Calculated properties

Cd3SeS2 (Imm2), (100) surface, 10.4 Å film; Stillinger-Weber (force field); surface energy: 0.87 J/m²
Au(111) slab, 14.1 Å slab; DFT (PBE) (remark: doubtful: it includes the strain energy of another functional's geometry); surface energy: 0.93 J/m² [expt.: Au (Fm-3m): mean surface energy = 1.4 J/m² (solid-vapor)]